First-principles data

Calculations on C15 NbCr2 (space group Fd-3m) with DFT-r2SCAN yield a density of 7.92 g/cm³, an energy above competing phases of 151 meV/atom, a cohesive energy of 4.32 eV/atom and a states at Fermi level of 0.99 per eV per atom. In experiments on NbCr2 (Fd-3m), the density is 7.7 g/cm³.

With r2SCAN+rVV10, we obtain for BiCuS2 (space group Pnma) a density of 6.48 g/cm³, an energy above competing phases of -3 meV/atom and a cohesive energy of 3.58 eV/atom. In the lab, it shows a density of 6.38 g/cm³ (emplectite).

With DFT-r2SCAN, we obtain for Ca2CuAlO4 (space group P4/mmm) a density of 3.87 g/cm³, an energy above competing phases of 75 meV/atom and a cohesive energy of 5.57 eV/atom.

With DFT (LDA), we obtain for Hf3AlC2 (space group P-3m1) a density of 11.48 g/cm³, an energy above competing phases of 13 meV/atom and a states at Fermi level of 0.28 per eV per atom. Experimentally, Hf3AlC2 (P63/mmc) has a density of 10.65 g/cm³ (theoretical density from lattice parameters).

With DFT-r2SCAN, we obtain for La2SiO4Te (space group Pbcm) a density of 6.12 g/cm³, an energy above competing phases of -30 meV/atom and a cohesive energy of 6.51 eV/atom.

Calculations on Ta11W5Sn (space group P4/nmm) (no spin) with r2SCAN+rVV10 yield a density of 16.79 g/cm³, a cohesive energy of 8.11 eV/atom and a states at Fermi level of 0.94 per eV per atom.

Calculations on CaPdCu4 (space group F-43m) with DFT-r2SCAN yield a density of 7.72 g/cm³, an energy above competing phases of 42 meV/atom, a cohesive energy of 3.83 eV/atom and a states at Fermi level of 0.26 per eV per atom.

Calculations on RbSiF5 (space group P-3m1) with r2SCAN+rVV10 yield a density of 3.13 g/cm³, an energy above competing phases of 14 meV/atom and a cohesive energy of 4.87 eV/atom.

With DFT-r2SCAN, we obtain for Ta3Co2Au2 (space group I4/mmm) a density of 15.87 g/cm³, an energy above competing phases of 35 meV/atom, a cohesive energy of 5.86 eV/atom and a states at Fermi level of 0.53 per eV per atom.

Calculations on Fe2GaB2 (space group I41/amd) with DFT-r2SCAN yield a density of 7.38 g/cm³, an energy above competing phases of 77 meV/atom, a cohesive energy of 5.05 eV/atom and a states at Fermi level of 0.21 per eV per atom.

With r2SCAN+U, we obtain for NaLaCo2O5 (space group P21/m) (without spin polarization) a density of 5.91 g/cm³.

With DFT-HSE06, we obtain for La12BiNb3O28 (space group Pm) a density of 6.44 g/cm³.